## Si(100)-(2×1):H with one H bonded to each Si of every dimer, band of the Si-H stretch of SiH bonded to three Si (2 modes per cell) at the reacting site before the step Si-H* + HfBr4 → Si-HfBr3* + HBr, cell covering 1.2 square nanometres
r²SCAN+rVV10 results
remark: not checked against measurements; this method's intensities are noisy on Si and Ge, and weak ones by twofold or more
per-cell infrared absorption intensity for light polarized normal to the surface: 37 km/mol

## α-cristobalite SiO2(101) surface with 4.9 single silanol groups per nm², band of the Si-O stretch of OH bonded to Si (mixed with the motion of the slab's own bonds; bend of OH bonded to Si; 3 modes per cell) at the reacting site after the step Hf-O-H* + HfCl4 → Hf-O-HfCl3* + HCl (earlier: HfCl4 binds at O-H and loses Cl as HCl, then H2O replaces the grafted group's Cl with OH, releasing HCl (three times)), cell covering 1.6 square nanometres
DFT (PBEsol) results
remark: not checked against measurements; the product may have lower forms; rough, from few k-points
IR band intensity per simulation cell (sum over both field directions parallel to the surface): 130 km/mol